Calculated properties

With r2SCAN+rVV10, we obtain for Ga2Te5 (1 0 1) [I4/m, no. 87] a surface formation energy of 0.4 J m⁻².

Calculations on the (310) surface of Zr4CuGe [I422] with r2SCAN meta-GGA yield a surface formation energy of 1.9 J m⁻².

Calculations on Ga8Ag8TeSe7S8 (1 0 1) [P1, no. 1] with r2SCAN meta-GGA yield a surface formation energy of 0.4 J m⁻².

With r2SCAN+rVV10, we obtain for Pt2SrAs2 (3 0 -2) [P21/c, no. 14] a surface formation energy of 0.9 J m⁻².

Calculations on the (010) surface of ScTa2C3 [Immm] with r2SCAN meta-GGA yield a surface formation energy of 1.6 J m⁻².

With r2SCAN+rVV10, we obtain for Au7Ag (2 1 1) [Fm-3m, no. 225] a surface formation energy of 1.4 J m⁻².

With r2SCAN+rVV10, we obtain for PbLa4Sb2 (1 0 3) [I-42d, no. 122] a surface formation energy of 1.0 J m⁻².

With r2SCAN+D4, we obtain for the (0001) surface of Nd3GaC3 [P63/m] a surface formation energy of 0.9 J m⁻².

Calculations on the (111) surface of CuCr2Se4 [Fd-3m] with r2SCAN meta-GGA yield a surface formation energy of 0.8 J m⁻².

With r2SCAN meta-GGA, we obtain for FeV23Sc4Ge24 (0 1 0) [C2, no. 5] a surface formation energy of 1.7 J m⁻².

With r2SCAN meta-GGA, we obtain for GeSeS (1 1 0) [I212121, no. 24] a surface formation energy of 0.4 J m⁻².

Calculations on Na2CN2 (0 1 0) [C2/m, no. 12] with r2SCAN meta-GGA yield a surface formation energy of 0.3 J m⁻².

Calculations on VTi2O4 (1 0 0) [Fdd2, no. 43] with r2SCAN meta-GGA yield a surface formation energy of 1.7 J m⁻².

Calculations on the (0001) surface of ThAl3 [P63/mmc] with r2SCAN meta-GGA yield a surface formation energy of 1.3 J m⁻².

With r2SCAN+rVV10, we obtain for TlSeS2 (1 0 0) [P1, no. 1] a surface formation energy of 0.2 J m⁻².

Calculations on Ni5B2 (1 1 0) [C2/c, no. 15] (spin-paired calculation) with r2SCAN meta-GGA yield a surface formation energy of 2.6 J m⁻².

With r2SCAN meta-GGA, we obtain for Sc3BiS6 (1 0 0) [P21/m, no. 11] a surface formation energy of 0.6 J m⁻².

With r2SCAN meta-GGA, we obtain for Ti15Sr8Ba8GeO48 (0 0 1) [I4mm, no. 107] (remark: may be polar) a surface formation energy of 1.3 J m⁻².

With r2SCAN+rVV10, we obtain for kesterite SnZnCuAgSe4 (1 1 0) (remark: may be polar) a surface formation energy of 0.6 J m⁻².

Calculations on Ga3AuSc4 (1 1 2) [P4/mmm, no. 123] with r2SCAN+rVV10 yield a surface formation energy of 1.5 J m⁻².

With r2SCAN+rVV10, we obtain for the (20-23) surface of ScRu2 [P63/mmc] a surface formation energy of 2.7 J m⁻².

With r2SCAN meta-GGA, we obtain for Au9Si2O11N (1 1 -1) [P1, no. 1] a surface formation energy of 0.1 J m⁻².

With r2SCAN meta-GGA, we obtain for Al2CTe (1 0 2) [I-42d, no. 122] a surface formation energy of 1.1 J m⁻².

With r2SCAN+U, we obtain for Mo15WY16O48 (1 2 1) [P-1, no. 2] a surface formation energy of 1.6 J m⁻².